At the transition-state theory on r2SCAN+rVV10 (no better than guessing on published processes) level, the initial uptake of GeH4 with no inhibitor on Si0.5Ge0.5(100)-(2×1), with one H on each dimer atom versus amorphous SiO2 with 4.1 OH per nm² (p_precursor = 10 Pa) (remark: this method missed its lab check on sticking probabilities; first steps on ideal surfaces, not a film's selectivity; one patch of a glass that a learned potential made; the reference surface relaxed to a lower form; the slab has a lower form; this approach missed its lab check on selectivity) shows a log10 of the uptake rate on H-terminated SiGe over that on SiO2 (400 °C) of -2.3, a log10 of the uptake rate on H-terminated SiGe over that on SiO2 (500 °C) of -1.9 and a log10 of the uptake rate on H-terminated SiGe over that on SiO2 (600 °C) of -1.5.